Cd<sub>2</sub>HfO<sub>6</sub>Pb (#87)
functional: DFT (PBE)
V/N: 14 Å^3/atom

tetragonal perovskite O<sub>3</sub>PbTi
functional: DFT (PBEsol)
lattice parameter a: 3.876 angstrom
c lattice constant: 4.188 angstrom
ρ<sub>calc</sub>: 8.000 g cm⁻³
mean NN distance: 1.999 angstrom
lab value: a = 3.899, c = 4.153 Å (tetragonal perovskite), density 7.9 g/cm³ (single crystal)

BrNPt<sub>2</sub> (#115)
functional: DFT (r2SCAN)
heat of formation: 0.4 eV per atom

Al<sub>2</sub>AsGaSb<sub>2</sub> (#156)
functional: DFT (PBEsol)
V/N: 27 Å^3/atom